{"compound": "BiCuPtS3", "space_group": "P212121", "method": "r2SCAN", "refractive indices for light polarised (along a)": 3.973, "refractive indices for light polarised (along b)": 4.248, "refractive indices for light polarised (along c)": 4.226}
{"compound": "rhombohedral BaSrTeS", "space_group": "#160", "method": "r2SCAN and r2SCAN+rVV10", "refractive indices for light polarised (across c)": 2.244, "refractive indices for light polarised (along c)": 2.230}
{"compound": "tetragonal SrAg2F8", "space_group": "#97", "method": "r2SCAN", "refractive indices for light polarised (across c)": 1.573, "refractive indices for light polarised (along c)": 1.638}
{"compound": "tetragonal Li8N2Se", "space_group": "#109", "method": "r2SCAN", "refractive indices for light polarised (across c)": 2.228, "refractive indices for light polarised (along c)": 2.234}
{"compound": "hexagonal Ba3MgTiWO9", "space_group": "#186", "method": "r2SCAN", "refractive indices for light polarised (across c)": 2.030, "refractive indices for light polarised (along c)": 2.044}
{"compound": "monoclinic AsOF", "space_group": "#4", "method": "r2SCAN", "refractive indices for light polarised (at θ = 75° from z and φ = 0° from x)": 1.623, "refractive indices for light polarised (along c)": 1.685, "refractive indices for light polarised (along b)": 1.778}
{"compound": "monoclinic Zn2TeSe", "space_group": "#8", "method": "r2SCAN", "refractive indices for light polarised (at θ = 4° from z and φ = 0° from x)": 2.678, "refractive indices for light polarised (along b)": 2.684, "refractive indices for light polarised (at θ = 86° from z and φ = 180° from x)": 2.685}
{"compound": "YSc(AsO4)2", "space_group": "I-4m2", "method": "r2SCAN", "refractive indices for light polarised (across c)": 1.849, "refractive indices for light polarised (along c)": 1.987}
{"compound": "monoclinic Ga2TiO5", "space_group": "#4", "method": "r2SCAN", "refractive indices for light polarised (at θ = 22° from z and φ = 180° from x)": 2.065, "refractive indices for light polarised (along b)": 2.080, "refractive indices for light polarised (at θ = 68° from z and φ = 0° from x)": 2.088}
{"compound": "BaTiTeO6", "space_group": "P312", "method": "r2SCAN", "refractive indices for light polarised (across c)": 2.004, "refractive indices for light polarised (along c)": 1.753}
{"compound": "Mg2MoO4(SeO3)", "space_group": "P21", "method": "r2SCAN", "refractive indices for light polarised (at θ = 54° from z and φ = 180° from x)": 1.741, "refractive indices for light polarised (along b)": 1.748, "refractive indices for light polarised (at θ = 36° from z and φ = 0° from x)": 1.762}
{"compound": "monoclinic LaInGeS4", "space_group": "#4", "method": "r2SCAN", "refractive indices for light polarised (along b)": 2.467, "refractive indices for light polarised (at θ = 57° from z and φ = 0° from x)": 2.501, "refractive indices for light polarised (at θ = 33° from z and φ = 180° from x)": 2.661}
{"compound": "Bi2Cu2O2SeS", "space_group": "P4mm", "method": "r2SCAN", "refractive indices for light polarised (across c)": 3.514, "refractive indices for light polarised (along c)": 3.271}
{"compound": "NaTb(SO4)2·H2O", "space_group": "P3121", "method": "r2SCAN", "refractive indices for light polarised (across c)": 1.580, "refractive indices for light polarised (along c)": 1.636}
{"compound": "hexagonal HgO", "method": "r2SCAN", "refractive indices for light polarised (across c)": 2.302, "refractive indices for light polarised (along c)": 2.559, "experiment": "HgO (montroydite, Pnma): refractive index 2.5 (at 589 nm); HgO (phase not stated): refractive index 2.37 (at 589 nm, lower of two listed values)"}
{"compound": "tetragonal CuGa3P2Se2", "space_group": "#115", "method": "r2SCAN", "refractive indices for light polarised (across c)": 3.044, "refractive indices for light polarised (along c)": 3.114}